We ran transition-state theory on r²SCAN+rVV10 on the reaction Rh(acac)3 → Rh(acac)2* + acac* (Rh(acac)3 = tris(acetylacetonato)rhodium) on bare Ru(0001) (1.57 nm² cell, gas at 10 Pa) (remark: this method missed its lab check on sticking probabilities; crowded by its periodic images; from a constrained structure, not a true saddle; the adsorbed molecule has a nearly broken bond; with estimated vibrations) and found that its log10 of the prefactor of the reaction from the adsorbed state in s⁻¹ (250 °C) is 12.9 and its log10 of the rate constant of the reaction from the adsorbed state in s⁻¹ (250 °C) is 2.8. When the reaction Ru(acac)3 → RuC15H21O6* (in which its C bonds to the surface's O; Ru(acac)3 = tris(acetylacetonato)ruthenium) on hydroxylated m-ZrO2(-111), bridging OH coverage 4.5 nm⁻² (10 Pa gas pressure, 1.33 nm² cell) is calculated with transition-state theory on r²SCAN+rVV10 (remark: this method missed its lab check on sticking probabilities; a lower, reacted state exists; crowded by its periodic images), the log10 of the prefactor of the reaction from the adsorbed state in s⁻¹ (250 °C) is 11.5 and the log10 of the rate constant of the reaction from the adsorbed state in s⁻¹ (250 °C) is 6.5. When the reaction Hf(OiPr)4 → Hf(OiPr)3* + OiPr* (Hf(OiPr)4 = tetraisopropoxohafnium) on amorphous HfO2 film surface with an areal OH density of 6.7/nm² (10 Pa gas pressure, 2.39 nm² cell) is calculated with transition-state theory on r²SCAN+rVV10 (remark: this method missed its lab check on sticking probabilities; one patch of a glass that a learned potential made; other bonds change too; the saddle may be that of another motion; with estimated vibrations), the log10 of the prefactor of the reaction from the adsorbed state in s⁻¹ (250 °C) is 12.7 and the log10 of the rate constant of the reaction from the adsorbed state in s⁻¹ (250 °C) is -2.0. We ran transition-state theory on r²SCAN+rVV10 on the reaction [C6H5N]H* + Ru(EtCp)2 → [C6H5N]Ru(EtCp)* + EtCpH (Ru(EtCp)2 = bis(ethylcyclopentadienyl)ruthenium) at a full inhibitor layer of aniline (bound by aniline → C6H6N* + H*; 1.4 per nm²), less one molecule per cell, on dehydrated surface of amorphous SiO2 bearing strained, exposed Si centers and 1.4 free OH groups per square nanometer (10 Pa gas pressure, 1.45 nm² cell) (remark: not checked against measurements; crowded by its periodic images; one patch of a glass that a learned potential made; the slab has a lower form; with estimated vibrations) and found that its log10 of the prefactor of the reaction from the adsorbed state in s⁻¹ (250 °C) is 11.1 and its log10 of the rate constant of the reaction from the adsorbed state in s⁻¹ (250 °C) is -16.7. When the reaction W(CO)6 → W(CO)5* + CO* at a full inhibitor layer of (dimethylamino)trimethylsilane (bound by SiMe3(NMe2) → SiC5H14N* + ½ H2; 2.0 per nm²) on W (110), bare (10 Pa gas pressure, 1.48 nm² cell) is calculated with transition-state theory on r²SCAN+rVV10 (remark: not checked against measurements; a structure isn't fully relaxed; from a constrained structure, not a true saddle; the inhibitors move aside, over an unknown barrier; the top is only an upper limit; the top may be a constrained point on the way into the layer; with estimated vibrations), the log10 of the prefactor of the reaction from the adsorbed state in s⁻¹ (250 °C) is 9.1. We ran transition-state theory on r²SCAN+rVV10 on the reaction HfCp2Cl2 → C10H9Cl2Hf* + H* (by C-H scission, with the H going to the surface's N; HfCp2Cl2 = dichlorobis(cyclopentadienyl)hafnium) on bare cubic TaN(100), distorted (10 Pa gas pressure, 1.54 nm² cell) (remark: this method missed its lab check on sticking probabilities; a structure isn't fully relaxed; its electronic state is in doubt; the ideal slab's distortion is peculiar to this cell; with estimated vibrations) and found that its log10 of the prefactor of the reaction from the adsorbed state in s⁻¹ (250 °C) is 12.6 and its log10 of the rate constant of the reaction from the adsorbed state in s⁻¹ (250 °C) is 6.4. We ran transition-state theory on r²SCAN+rVV10 on the reaction SiH2Cl2 → SiH2Cl* + Cl* (with one of the surface's OH pulled off it and onto the Si, so that the unit has no bond to the surface) on amorphous Al2O3 film surface with an areal OH density of 7.2/nm² (10 Pa gas pressure, 1.11 nm² cell) (remark: this method missed its lab check on sticking probabilities; a higher saddle may lie on the way; includes a surface proton's move; one patch of a glass that a learned potential made; other bonds change too; the slab has a lower form; with estimated vibrations) and found that its log10 of the prefactor of the reaction from the adsorbed state in s⁻¹ (250 °C) is 12.7. When the reaction [C6H6N]* + ZrCl4 → Cl* + [C6H6N]ZrCl3 at a full inhibitor layer of aniline (bound by aniline → C6H6N* + ½ H2; 4.5 per nm²), less one molecule per cell, on bare (100) face of TiN (10 Pa gas pressure, 1.78 nm² cell) is calculated with transition-state theory on r²SCAN+rVV10 (remark: not checked against measurements; from a constrained structure, not a true saddle; its electronic state is in doubt; the top is only an upper limit; the top may be a constrained point on the way into the layer; with estimated vibrations), the log10 of the prefactor of the reaction from the adsorbed state in s⁻¹ (250 °C) is 13.1. We ran transition-state theory on r²SCAN+rVV10 on the reaction [C2H3O2]* + Hf(OiPr)4 → OiPr* + [C2H3O2]Hf(OiPr)3* (Hf(OiPr)4 = tetraisopropoxohafnium) at a full inhibitor layer of acetic acid (bound by AcOH → C2H3O2* + ½ H2; 6.7 per nm²), less one molecule per cell, on Cu (111), bare (10 Pa gas pressure, 1.48 nm² cell) (remark: not checked against measurements; an unconfirmed saddle; with estimated vibrations) and found that its log10 of the prefactor of the reaction from the adsorbed state in s⁻¹ (250 °C) is 11.9 and its log10 of the rate constant of the reaction from the adsorbed state in s⁻¹ (250 °C) is 7.3. When the reaction Si-H* + Mo(PhEt)2 → Si-Mo(PhEt)(PhEt·H)* (Mo(PhEt)2 = bis(ethylbenzene)molybdenum) on H-passivated 4H-SiC(0001) with one H atom per top-layer Si (10 Pa gas pressure, 0.98 nm² cell) is calculated with transition-state theory on r²SCAN+rVV10 (remark: this method missed its lab check on sticking probabilities; a higher saddle may lie on the way; a lower path may exist; crowded by its periodic images; on the hexagonally stacked one of this polytype's two terraces; other bonds change too; with estimated vibrations), the log10 of the prefactor of the reaction from the adsorbed state in s⁻¹ (250 °C) is 13.1 and the log10 of the rate constant of the reaction from the adsorbed state in s⁻¹ (250 °C) is -17.2. We ran transition-state theory on r²SCAN+rVV10 on the reaction [C4H9S]* + MoF6 → F* + [C4H9S]MoF5* at a full inhibitor layer of butanethiol (bound by BuSH → C4H9S* + ½ H2; 5.9 per nm²) on Mo (110), bare (10 Pa gas pressure, 1.54 nm² cell) (remark: not checked against measurements; each molecule is taken to wait as the bound ion; from a constrained structure, not a true saddle; the adsorbed precursor is ionized, so this holds only at about one per cell; the top may be a constrained point on the way into the layer; with estimated vibrations) and found that its log10 of the prefactor of the reaction from the adsorbed state in s⁻¹ (400 °C) is 12.2 and its log10 of the rate constant of the reaction from the adsorbed state in s⁻¹ (400 °C) is -0.5. When the reaction [C6H6N]* + MoO2Cl2 → Cl* + [C6H6N]MoO2Cl at a full inhibitor layer of aniline (bound by aniline → C6H6N* + ½ H2; 4.3 per nm²) on bare (110) face of NiAl (10 Pa gas pressure, 0.92 nm² cell) is calculated with transition-state theory on r²SCAN+rVV10 (remark: not checked against measurements; from a constrained structure, not a true saddle; the top may be a constrained point on the way into the layer; with estimated vibrations), the log10 of the prefactor of the reaction from the adsorbed state in s⁻¹ (400 °C) is 11.6 and the log10 of the rate constant of the reaction from the adsorbed state in s⁻¹ (400 °C) is 2.0. We ran transition-state theory on r²SCAN+rVV10 on the reaction Mo(PhEt)(PhEt·H)* + H2 → MoH(PhEt)(PhEt·H)* + H* (with that H on an atom that held the fragment) on amorphous TiO2 with 4.1 OH per nm², carrying the product of O-H* + Mo(PhEt)2 → O-Mo(PhEt)(PhEt·H)* (1.46 nm² cell, gas at 10 Pa) (remark: not checked against measurements; a lower path may exist; one patch of a glass that a learned potential made; the precursor's own reaction is doubtful; with estimated vibrations) and found that its log10 of the prefactor of the reaction from the adsorbed state in s⁻¹ (250 °C) is 10.7 and its log10 of the rate constant of the reaction from the adsorbed state in s⁻¹ (250 °C) is -1.5. When the reaction [C2H5O]* + HfCl4 → Cl* + [C2H5O]HfCl3 at a full inhibitor layer of ethanol (bound by EtOH → C2H5O* + ½ H2; 5.4 per nm²) on Co (0001), bare (10 Pa gas pressure, 1.47 nm² cell) is calculated with transition-state theory on r²SCAN+rVV10 (remark: not checked against measurements; a lower path may exist; from a constrained structure, not a true saddle; the top may be a constrained point on the way into the layer; with estimated vibrations), the log10 of the prefactor of the reaction from the adsorbed state in s⁻¹ (250 °C) is 12.1, the log10 of the rate constant of the reaction from the adsorbed state in s⁻¹ (250 °C) is 4.1 and the log10 of the reaction probability per collision (250 °C) is -9.8. When the reaction Ru(PhEt)* + H2 → RuH(PhEt)* + H* (with that H on an atom that held the fragment) on amorphous MoO3 with 4.1 OH per nm² (a model of molybdenum's native oxide), carrying the product of Ru(PhEt)(Et-chd) → Ru(PhEt)* + Et-chd (10 Pa gas pressure, 1.46 nm² cell) is calculated with transition-state theory on r²SCAN+rVV10 (remark: not checked against measurements; a lower path may exist; a structure isn't fully relaxed; from a constrained structure, not a true saddle; includes a rearrangement of the surface; its electronic state is in doubt; one patch of a glass that a learned potential made; the precursor's own reaction is doubtful; with estimated vibrations), the log10 of the prefactor of the reaction from the adsorbed state in s⁻¹ (250 °C) is 15.0 and the log10 of the rate constant of the reaction from the adsorbed state in s⁻¹ (250 °C) is 5.5. We ran transition-state theory on r²SCAN+rVV10 on the reaction RuCpEt(CO)2 → Ru(C5H5)(CO)2* + Et* (RuCpEt(CO)2 = dicarbonyl(cyclopentadienyl)(ethyl)ruthenium) on disordered RuO2 layer on Ru(0001), with 3.8 OH per nm² (a model of ruthenium's native oxide) (1.57 nm² cell, gas at 10 Pa) (remark: this method missed its lab check on sticking probabilities; one patch of a glass that a learned potential made; with estimated vibrations) and found that its log10 of the prefactor of the reaction from the adsorbed state in s⁻¹ (250 °C) is 13.1 and its log10 of the rate constant of the reaction from the adsorbed state in s⁻¹ (250 °C) is 6.9. When the reaction [C4H9S]* + Hf(NMe2)4 → NMe2* + [C4H9S]Hf(NMe2)3 (Hf(NMe2)4 = tetrakis(dimethylamido)hafnium) at a full inhibitor layer of butanethiol (bound by BuSH → C4H9S* + H*; 3.6 per nm²), less one molecule per cell, on clean CoSi2(111) surface with Si-Co-Si trilayer termination (10 Pa gas pressure, 1.10 nm² cell) is calculated with transition-state theory on r²SCAN+rVV10 (remark: not checked against measurements; with estimated vibrations), the log10 of the prefactor of the reaction from the adsorbed state in s⁻¹ (250 °C) is 7.4 and the log10 of the rate constant of the reaction from the adsorbed state in s⁻¹ (250 °C) is -5.6.